Calculated properties

According to a constant relaxation time in r2SCAN with spin-orbit coupling, LiMgP in P4/nmm, tetragonal (temperature: 600, doping: 20) has an n-type Seebeck coefficient S (CRTA, n = 10²⁰ cm⁻³, T = 600 K) of -231 uV/K and a S (p-type, 10²⁰ cm⁻³, 600 K, constant τ) of 293 uV/K.
According to r2SCAN+rVV10, Li12(PO2S2)(PO4)3 in Cm, monoclinic has a heat of formation of -2.38 eV/atom.
According to r2SCAN, MgMnHf2N4 in I-4m2, tetragonal has a heat of formation of -1.50 eV/atom.
At the r2SCAN level, NaTaO2 in R3m shows a maximum thickness-extensional electromechanical coupling k_t² of 0.5 %, a d33,max of 1.8 pC/N, a piezoelectric coefficient e33 along the direction of its maximum of 0.42 C m⁻², a maximum effective transverse piezoelectric coefficient e31,f of 0.31 C m⁻², a maximum longitudinal piezoelectric voltage coefficient of 19.6 mV m/N and a maximum energy harvesting figure of merit e31,f²/ε of 1.0 GPa.
According to HSE06, Cr2SeCl2 in P-3m1, trigonal has a calculated bandgap of 0.00 eV.
According to r2SCAN, CsLuTe2 in R-3m, rhombohedral (remark: without LO-TO splitting) has a maximum zone-center phonon frequency (no LO-TO splitting) of 142 1/cm.
At the r2SCAN+rVV10 level, PbUO4 in R-3m shows a mean atomic volume of 13.9 Å^3/atom.
According to r2SCAN+rVV10, Cs6InPb8 in R-3, rhombohedral has a max. plasma freq. of 3.83 eV and a maximum-to-median ratio of the three principal plasma frequencies of 8.0.
According to r2SCAN, NaGe in P4/mmm, tetragonal has a net magnetic moment μ of 0.00 μB per atom.
According to HSE06, FeTiS in F-43m, cubic (remark: without LO-TO splitting) has a maximum zone-center phonon frequency (no LO-TO splitting) of 329 1/cm.
At the r2SCAN level, Mg7HgTa4O18 in P3, trigonal shows a net magnetic moment μ of 0.00 μB per atom.
At the r2SCAN level, CaPt2Al2 in I4/mmm, tetragonal shows an energy width of the hyperbolic regime of 0.00 eV, a C*ab of 14, a L* of 88, a CIE a* of -4, a colour coordinate b* of 14 and a lowest plasma energy Ep over electric-field directions of 4.89 eV.